Calculated properties

PBEsol run on AlSb, (11-20)-oriented film, ~11 Å thick, outermost Sb replaced by As finished: ionization potential = 5.26 eV